First-principles data

With ωB97M-V//r2SCAN+rVV10 with a CCSD(T) cluster correction, we obtain for the reaction Cl* + H* → HCl(g) (recombinative desorption; both atoms leave one Si atom) with both atoms from the first of two neighbouring top atoms that aren't dimerised (SiH-Cl and SiH-H) on otherwise H-covered Si(001)-2×1 (2.36 nm² cell) (remark: not checked against measurements) a reaction energy including product desorption of 2.57 eV, an energy change of reaction up to the adsorbed products of 2.37 eV and a desorption energy of the gaseous product of 0.20 eV.
With r2SCAN molecular dynamics, we obtain for a recoiling O atom in HfO2 (monoclinic baddeleyite structure, axes a < b < c, β = 99°, bonded to 3 Hf, 192-atom cell at 0 K, kicked about 3° off the line of one of its bonds, towards that neighbour, 3° from pointing at a bonded neighbour, 68° from the c axis, on a line that passes 0.1 Å from the Hf atom 2.0 Å ahead, one trajectory after a recoil of 35.7 eV) (remark: the pseudopotentials are a few % off in the closest collision) a time to peak potential energy of 5.7 fs, a recoil atom displacement at peak potential energy of 0.89 angstrom, a Hf–Hf distance of closest approach in the simulation cell of 2.73 angstrom, a shortest Hf-O interatomic distance in the supercell during the trajectory of 1.17 angstrom and an O–O distance of closest approach in the simulation cell of 1.29 angstrom.
Calculations on the gas-phase DEA reaction VBr4 + e⁻ → VBr3 + Br⁻ with B2GP-PLYP-D3(BJ)//ωB97X-D3(BJ) (remark: not checked against measurements; an electronic state is unsure) yield a 0 K thermochemical threshold energy of -0.18 eV.
Calculations on gaseous Ga(OiPr)2 (name: diisopropoxogallium) with binary-encounter-Bethe (BEB) theory on Hartree-Fock orbitals with an ωB97M-V threshold (remark: not checked against measurements) yield a peak value of the total electron ionisation cross-section Q_ion of 21.2 Å² and an incident electron energy at maximum ionization cross section of 82 eV.